We ran harmonic transition-state theory on RPBE//rev-vdW-DF2 on the reaction SiCl4* → SiCl3* + Cl* on Si-terminated tetragonal MoSi2(112) precovered with 2.4 (CH3)3CN per nm² (1.65 nm² cell) (remark: the barrier may be too high, as the path starts above the reactants' lowest state; the surface itself rearranges; the layer rearranges into a higher form than its reference, and a lower one may exist; the barrier may be too low, as DFT didn't follow the whole path; may be too fast, as any rise to the separated fragments isn't counted; the reactant is unbound in this method, so this means little) and found that its lg(k_fwd/s⁻¹) at 200 °C is -6.3, its lg(k_fwd/s⁻¹) at 300 °C is -2.8 and its lg(k_fwd/s⁻¹) at 400 °C is -0.4.

We ran hybrid DFT (HSE06) on the V_{O}-Hf_{Al} complex in sapphire (aluminium oxide) (lowest-energy configuration for each charge state) (remark: the spin is unsure; the supercell may bias an open shell's anisotropy; not checked against measurements) and found that its lowest diagonal component of the elastic dipole tensor in its principal axes, for charge state -1 and a Fermi level at the valence band edge (positive if it swells the crystal) is 7.5 eV, its middle eigenvalue of the elastic dipole tensor, charge state -1, E_F at the valence band maximum (positive for lattice expansion) is 17.5 eV and its largest principal value of the elastic dipole tensor in charge state -1 with the Fermi level at the VBM (positive for lattice expansion) is 23.5 eV.

When an O atom (bonded to 3 Ga; 3.82 Å from the defect) at an O vacancy (charge 0; the missing O was bonded to 3 Ga; nearest metals Ga at 1.5 Å, In at 2.2 Å, Ga at 2.8 Å, Ga at 2.9 Å and Ga at 3.4 Å) in amorphous In-Ga oxide (In:Ga = 1:2) is calculated with DFT (r2SCAN) (remark: not checked against measurements; a learned potential made the glass; with the core hole its sign may differ), the initial-state oxygen 1s core-electron binding energy minus its mean value in the film without defects is 0.60 eV and the defect-induced initial-state shift in the O 1s binding energy of the same atom is 0.43 eV.

When the reaction Al* + 3 F* + 3 Zn(C2H5)2(g) → Al vacancy + Al(C2H5)3(g) + 3 ZnF(C2H5)(g) at a top Al atom (originally bonded to 5 F) on α-AlF3 (11-20) (1.39 nm² supercell) is calculated with ωB97M-V//r2SCAN+rVV10 (remark: r2SCAN+rVV10 missed its lab check on which materials etch), the overall reaction energy per removed atom is 6.35 eV.

We ran DFT (PBEsol) on the Σ27 (115)[1-10] symmetric tilt grain boundary in bcc Ta (remark: not checked against measurements; may depend on the cell's size) and found that its ideal work of separation is 4.43 J m⁻².

When Ge-doped AlN (P63mc, 2.78% of Al sites substituted, 1.3×10²¹ cm⁻³) (without spin-orbit coupling, periodic arrangement of neutral dopant atoms, undoped bulk r2SCAN cell dimensions) is calculated with HSE06 on r2SCAN geometries (remark: not checked against measurements), the conduction band velocity renormalization v/v_undoped at the nominal Fermi level for one electron per dopant (corrected for Brillouin-zone folding) is 0.93, the conduction-band unfolding weight at the nominal Fermi energy for one electron per impurity is 70 %, the site-projected CB weight on Ge (at the filling level for 1 electron/dopant) is 15 % and the contribution of the replaced host atom to the conduction band before doping, at the Fermi level for one electron per dopant is 2.0 %.

When cubic niobium mononitride (space group Fm-3m, cubic) (compressive loading in the [111] direction, uniaxial stress state) is calculated with DFT (r2SCAN) (remark: in r2SCAN the structure is unstable, or nearly so, even before it's strained), the strain energy at 12% compressive strain is 135.6 meV/atom, the strain energy at 14% compressive strain is 185.7 meV/atom, the strain energy at 16% compressive strain is 239.1 meV/atom, the strain energy at 17.3% compressive strain is 276.2 meV/atom, the strain energy at 18% compressive strain is 295.5 meV/atom and the strain energy at 19% compressive strain is 323.8 meV/atom.

When a Zn atom (bonded to 4 O; 2.46 Å from the defect) at interstitial H (charge -1; as a hydroxyl; nearest metals Zn at 2.5 Å, Ga at 2.5 Å, Zn at 2.5 Å, Ga at 2.6 Å and Ga at 3.0 Å) in amorphous gallium-zinc oxide (1:1 Ga:Zn) is calculated with HSE06 on r2SCAN geometries (remark: such values missed their lab check; a learned potential made the glass; metals trap two of the electrons; includes a lasting rearrangement of the glass; the sign means little, as η is near 1), the ⁶⁷Zn NQCC (C_Q) is 22.6 MHz.

We ran HISS on N_{B} in cubic boron nitride (space group F-43m, cubic) (total magnetic moment 1 μB for q = -1 and 0 μB for q = -2, metastable configuration at q = -2) (remark: such values missed their lab check) and found that its PL FWHM (0 K, hole capture, initial charge -2) is 0.60 eV.

When a tetragonal P4mm KNbO3(001) slab between two Ni-terminated NiAl(001) contacts held at the same potential (16 cation planes thick, ending in NbO2 below and KO above, CsCl-type NiAl strained to fit the film, abrupt single-domain model, polarized toward the top interface) is calculated with PBEsol with a finer k-mesh on r2SCAN+rVV10 geometries (remark: the same calculation in HSE06 missed its lab check; sensitive to the k-mesh; carriers spilled into the film in r2SCAN+rVV10, so barriers and fields reflect a pinned band edge, not the interface), the electron Schottky barrier height with polarization pointing away from the interface is -0.06 eV, the electron barrier height for polarization directed toward the interface is -0.11 eV, the hole barrier Φ_h at the interface with negative bound polarization charge is 1.61 eV and the Φ_p (P pointing toward the interface) is 1.66 eV.

When a Si atom (bonded to H and 3 Cl, and to O of the surface) of intact adsorbed SiHCl3 on hydroxylated anatase TiO2(001) surface (4.7 terminal OH/nm²) (adsorbate coverage of 0.78 per nm²) is calculated with r2SCAN on r2SCAN+rVV10 geometries (remark: the real surface's full reconstruction is left out), the net Bader charge of the silicon atom in the ground state is 2.87 e, the q_Bader(Si) with the core hole (hole charge included) is 2.37 e and the Bader electrons gained by the adsorbate upon core-hole creation (overestimates the charge transfer) is 0.32.

We ran LAK on r2SCAN geometries on an O atom (bonded to 1 Ga and 3 Zn at 1.91 to 2.12 Å) in amorphous gallium-zinc oxide (1:2 Ga:Zn) (defect-free, melt-quenched sample 7) (remark: such values missed their lab check; a learned potential made the glass) and found that its ¹⁷O quadrupole coupling constant (C_Q) is -3.37 MHz.

We ran PBEsol on HSE06 geometries on the Ga_{Hf}-Al_{Hf} complex in ordered Hf0.5Zr0.5O2 (space group Pc, monoclinic) (polar orthorhombic phase, Hf and Zr in alternate (001) planes, charge -1, spin 1/2, about C1 symmetry, nucleus: Zr with 7 O at 2.05 to 2.34 Å, 3.5 Å from the atom with the most spin) (remark: this charge is never the stable one; the isotropic part is numerically unsure by about 3 MHz; the isotropic part lacks core polarization) and found that its a_iso(⁹¹Zr) is 3.78 MHz.

We ran vdW-DF2 on CoCp2 adsorbed on bare θ-TaN(0001), ending in Ta (non-dissociative adsorption, θ = 1.12 nm⁻²) (remark: the same calculation in r2SCAN+rVV10 missed its lab check; partly dissociated, with a bond stretched by over 18%; the surface is metastable, as it has a lower form) and found that its ΔE_ads (negative means binding) is -3.79 eV.

When an isolated slab with 6 metal-atom layers built from bulk ferroelectric Pca21 HfO2 in the (010) orientation (polar c axis, coverage of 1 H2O per 26 Å² on each face) is calculated with r2SCAN+rVV10 (remark: not checked against measurements; the bare film is only metastable; sensitive to the arrangement of H), the ionisation potential shift relative to the clean slab (measured from the bulk valence band maximum, averaged over the two faces) is -0.88 eV.

We ran HSE06 (partly with r2SCAN force constants) + T-matrix and Boltzmann transport on Sb on Zn's site in zinc-blende ZnSe (space group F-43m) (charge +1, no free-carrier scattering) (remark: the same calculation in r2SCAN missed its lab check on dopants that give free carriers; the defect's scattering is probably a little low; from a small supercell, whose images affect the defect strongly) and found that its lattice thermal conductivity at 300 K for a defect concentration of 1 × 10¹⁷ cm⁻³ is 17.5 W m-1 K-1, its phononic thermal conductivity at 300 K with 1 × 10¹⁸ defects per cubic centimeter is 16.9 W m-1 K-1, its κ_lat(300 K) at a defect concentration of 1×10¹⁹ cm⁻³ is 14.5 W m-1 K-1, its κ_L at 300 K with 1 × 10²⁰ defects/cm³ is 8.98 W m-1 K-1 and its κ_lat(300 K) at a defect concentration of 1×10²¹ cm⁻³ is 3.60 W m-1 K-1.

When a C atom (in CO; bonded to O, and to 3 Cu of the surface) of the adsorbed product of the step Ni(CO)4 → Ni(CO)3* + CO* on adsorbate-free Cu(111) (adsorbate coverage of 1.14 per nm²) is calculated with r2SCAN on r2SCAN+rVV10 geometries (remark: the product may have lower forms), the net Bader charge of the carbon atom in the ground state is 0.74 e, the q_Bader(C) with the core hole (hole charge included) is 0.02 e and the Bader electrons gained by the adsorbate upon core-hole creation (overestimates the charge transfer) is 1.17.

We ran ωB97M-V/SMD//B3LYP-D4 on HCl attack on a Ga(OH)2(H2O)-NHGa(OH)2(H2O) cluster representing GaN with Ga–N bond rupture in aqueous medium (3 additional explicit water molecules, 1 M preassociated etchant, incoming ligand binds to the metal first) (remark: this method missed its lab check; includes the metal's uptake of water; the metal may hold too few waters; forms with a further bridge, which can be much lower, were left out) and found that its Gibbs free energy of association of the separated reactants into the reactant complex at 25 °C is -35.9 kJ mol⁻¹.

When a freestanding NW (wire axis ∥ [110], D = 0.63 nm) of tetragonal Al3Ru2 (space group I4/mmm, tetragonal) (wire stoichiometry Al6Ru4, 10 atoms in the 1D unit cell, temperature 300 K, axial current flow) is calculated with PBEsol on rescaled r2SCAN geometries (remark: not checked against measurements), the ballistic conductance G_b is 4.79 G₀, the specific ballistic conductance G_b/A is 1.20 ×10¹⁵ S/m², the ballistic conductance per area normalized to the bulk value is 2.31, the conductivity ratio σ/σ_bulk assuming equal, constant relaxation times is 1.59 and the majority-spin fraction of the ballistic conductance is 46 %.

We ran hybrid DFT (HSE06) on a missing oxygen atom near the interface of o-Hf0.5Zr0.5O2(100) on a-Al2O3 (a-Al2O3 side, 4.2 Å from interface 1, site with 3 Al nearest neighbors) (remark: one site in one model; not converged with the cell's size; a lower structure may be missing; this method missed its lab check) and found that its effective correlation energy U_eff at charge state +1 is -0.23 eV.

When the aqueous conversion of [Ge(C6H4O2)(H2O)] (trigonal pyramidal, singlet, ligand bound by 2 phenolic O) to [Ge(C6H4O2)] (bent, singlet, ligand bound by 2 phenolic O) (balanced by liquid water; ligand, in any protonation state: catecholate) is calculated with ωB97M-V/SMD//B3LYP-D4 with no outer waters (remark: not checked against measurements), the standard Gibbs energy difference (products − reactants) at 25 °C is 9.0 kJ mol⁻¹.

When thermal ALD of CoSi2 on Co/Si-terminated CoSi2(110) from CoCl2, then SiH2I2 (doses: 10 Pa for 2 s then 100 Pa for 10 s, with 5 s purges) is calculated with a mean-field microkinetic model on optB88-vdW//rev-vdW-DF2 (worse than guessing on published processes) (remark: this model missed its lab check; growth may be false or begin too cold, as the functionals may put it too far downhill; growth from the precursor alone may be false; some by-products' volatility is assumed; no growth of CoSi2), the net GPC (Co, 200 °C) is 0.015 atoms/nm² and the net GPC (Si, 200 °C) is 0.00 atoms/nm².

When the dissociation of adsorbed H2O2 into adsorbed OOH and H on the Ir(111) surface precovered with 1.9 MeCp ligands per nm² (supercell area of 1.61 nm²) is calculated with r2SCAN+rVV10//rev-vdW-DF2 (remark: the same calculation in rev-vdW-DF2 missed its lab check on clean surfaces' barriers; the clean surface's cell may differ in width), the change in apparent activation energy relative to the clean surface, both measured from the gas phase is -0.18 eV.

When a self-supporting film (orientation (0001), thickness 1.05 nm) of hexagonal vanadium disilicide (space group P6222, hexagonal) (5 atomic layers thick, [11-20] transport at 300 K, states projected onto atom-centered spheres) is calculated with DFT (r2SCAN) (remark: magnetic here, unlike the bulk, perhaps spuriously), the layer-resolved ballistic conductance fraction (layer 1 from the top, mixed V–Si plane) is 18.6 %, the layer-resolved ballistic conductance fraction (layer 2 from the top, mixed V–Si plane) is 21.7 %, the layer-resolved ballistic conductance fraction (layer 3 from the top, mixed V–Si plane) is 21.5 %, the layer-resolved ballistic conductance fraction (layer 4 from the top, mixed V–Si plane) is 16.4 % and the layer-resolved ballistic conductance fraction (layer 5 from the top, mixed V–Si plane) is 21.7 %.